{"compound": "uranium trisilicide", "space_group": "Pm-3m", "method": "r²SCAN", "DOS within ~0.2 eV of E_F [states/eV per atom]": 0.705, "average Fermi velocity [10⁵ m/s]": 4.411, "arithmetic mean of the Voigt and Reuss shear moduli [GPa]": 100.7, "E_VRH [GPa]": 242.1, "c11 [GPa]": 246.0, "c12 [GPa]": 80.23}